Computed values

According to r2SCAN+rVV10//rev-vdW-DF2, *SiClF2 → *SiClF + *F on t-MoSi2(112) (tetragonal phase, Si-terminated) (remark: the same calculation in rev-vdW-DF2 missed its lab check; the saddle has no imaginary mode on a rigid slab) has a forward activation barrier from the adsorbed reactant of 0.43 eV.

According to ωB97M-V//ωB97X-D3(BJ), the gas-phase EI fragmentation Si(O)HBr + e⁻ → [SiOBr]⁺ + H + 2e⁻ (remark: not checked against measurements) has a thermodynamic threshold (T = 0 K) of 12.52 eV.

At the HSE06 level, an In atom (bonded to 4 As at 2.62 Å; 8.1 Å into the In0.5Ga0.5As from the interface) in a stack of pseudomorphic In0.5Al0.5As layer on an In0.5Ga0.5As(001) substrate (remark: one small model of the interface; the alloy is an ordered stand-in) shows an IAO-derived net atomic charge q(In) in the ground state of 0.24 e.

According to HSE06, N_i in 2H-molybdenum(IV) selenide (remark: a lower state may be missing; this method missed its lab check) has a max. stable charge state q of 1 e and a q_min (lowest stable charge state) of -1 e.